First-principles data

| Compound | Symmetry | Case | Method | Remark | Result |
|---|---|---|---|---|---|
| Ti4AlC2Se | P-6m2 | - | WC | - | density of states within about 0.2 eV of the Fermi energy 0.272 states/eV per atom |
| ZnIrLaCa | Amm2, #38 | uniaxially strained by -2.25% along [001] | r²SCAN+SOC | - | density of states within about 0.2 eV of the Fermi energy 0.620 states/eV per atom; ⟨vF⟩ 3.641 10⁵ m/s |
| CuNa5N2 | I4/mmm, #139 | under 4 GPa pressure | vdW-DF-C09 | - | density of states within about 0.2 eV of the Fermi energy 0.356 states/eV per atom |
| Ca3RhCu | P21/m | -1.6% biaxial strain in the (100) plane | AM05 | doubtful | density of states within about 0.2 eV of the Fermi energy 0.377 states/eV per atom |
| ordered ZrS1.5Se0.5 | Fmm2, #42 | under 16 GPa pressure | GFN1-xTB (tight binding) | - | density of states within about 0.2 eV of the Fermi energy 0.957 states/eV per atom |
| MgLa3N | Pmmm | -3% biaxial strain in the (010) plane, other dimensions held | PBEsol | - | density of states within about 0.2 eV of the Fermi energy 1.048 states/eV per atom; strain-induced change in total energy 14.23 meV per atom; average of the two in-plane principal stresses (tension taken as positive) -2.951 GPa |
| Sn4SiC3 | R3m, #160 | - | LDA (VWN) | - | density of states within about 0.2 eV of the Fermi energy 0.346 states/eV per atom |
| D1a Ni4W | - | - | WC | - | density of states within about 0.2 eV of the Fermi energy 0.935 states/eV per atom |
| Li5ZrSc4 | P4/mmm, #123 | - | PBEsol | - | density of states within about 0.2 eV of the Fermi energy 1.316 states/eV per atom; polycrystalline shear modulus in the Voigt-Reuss-Hill approximation 21.71 GPa; Young's modulus E in the Hill approximation 55.37 GPa; C11 57.15 GPa; C12 33.84 GPa; C13 33.51 GPa |
| SnMoV2 | Ama2, #40 | (010)-plane biaxial strain: +1.5%, cell clamped out of plane | PBEsol | doubtful: the average over energy may be far from the value at the Fermi level itself, and can even change the other way | density of states within about 0.2 eV of the Fermi energy 0.660 states/eV per atom |
| Rh4HfLa2Ge3 | P-4m2, #115 | +1% biaxial strain parallel to (100) | r2SCAN | - | density of states within about 0.2 eV of the Fermi energy 0.491 states/eV per atom; strain-induced change in total energy 2.121 meV per atom; average of the two in-plane principal stresses (tension taken as positive) 1.744 GPa |
| SnNbSe4 | C2/m | - | rev-vdW-DF2 | - | density of states within about 0.2 eV of the Fermi energy 0.483 states/eV per atom |
| InPdMg5 | P4/mmm, #123 | - | HSE06 | - | density of states within about 0.2 eV of the Fermi energy 0.284 states/eV per atom |
| HgCo2RhSc4 | R-3m, #166 | (0001)-plane biaxial strain: +2.4%, cell clamped out of plane | PBEsol | - | density of states within about 0.2 eV of the Fermi energy 0.669 states/eV per atom; electron spin polarization in an energy window around EF -6.25 %; max. atomic spin moment ms 0.593 μB; strain-induced change in total energy 15.11 meV per atom; average of the two in-plane principal stresses (tension taken as positive) 5.678 GPa |
| ReWS4 | - | free-standing 2D crystal | PBEsol | - | density of states within about 0.2 eV of the Fermi energy 0.483 states/eV per atom |
| MoMn5Si2 | P-4m2, #115 | - | PBEsol | - | density of states within about 0.2 eV of the Fermi energy 1.151 states/eV per atom; max. atomic spin moment ms 0.000 μB |
| V5Cr3 | P4/mmm | +1% uniaxial strain along [110] | LDA | - | density of states within about 0.2 eV of the Fermi energy 1.147 states/eV per atom |
| CoFe2B2 | P4/mbm, #127 | - | PBEsol | - | density of states within about 0.2 eV of the Fermi energy 0.933 states/eV per atom; electron spin polarization in an energy window around EF -28.53 %; max. atomic spin moment ms 1.611 μB; MAE (positive for easy axis) -0.004 meV per atom; element-resolved orbital moment for the most magnetic element 0.024 μB; polycrystalline shear modulus in the Voigt-Reuss-Hill approximation 128.0 GPa |
| MoTiS2Te2 | P-6m2, #187 | - | r²SCAN+rVV10 | - | density of states within about 0.2 eV of the Fermi energy 0.657 states/eV per atom; electron spin polarization in an energy window around EF 33.00 %; max. atomic spin moment ms 0.157 μB |
| AlB2-type TaB2 | P6/mmm, #191 | - | r²SCAN-L | - | density of states within about 0.2 eV of the Fermi energy 0.352 states/eV per atom; ⟨vF⟩ 8.491 10⁵ m/s |
| PbV2BaO6 | P4/mmm, #123 | - | WC | - | density of states within about 0.2 eV of the Fermi energy 0.353 states/eV per atom; electron spin polarization in an energy window around EF 16.47 %; max. atomic spin moment ms 0.373 μB |
| Hf4CrC2N3 | I4mm | - | AM05 | not the ground state | density of states within about 0.2 eV of the Fermi energy 0.406 states/eV per atom; electron spin polarization in an energy window around EF 35.74 %; max. atomic spin moment ms 1.763 μB |
| CdPb3Se4 | P4/mmm, #123 | - | PBEsol | - | density of states within about 0.2 eV of the Fermi energy 0.031 states/eV per atom |
| Pd3CuSr2P4 | P-4m2, #115 | - | AM05 | - | density of states within about 0.2 eV of the Fermi energy 0.374 states/eV per atom |